First-principles data

When the Mg_{Hf}-Mg_{Hf} associate in ferroelectric orthorhombic hafnium(IV) oxide is calculated with DFT-r2SCAN (remark: Mg_Hf–Mg_Hf(-4) may not be converged), the binding energy (positive if they attract) (Mg_Hf(-2) + Mg_Hf(-2) → Mg_Hf–Mg_Hf(-4)) is -0.66 eV.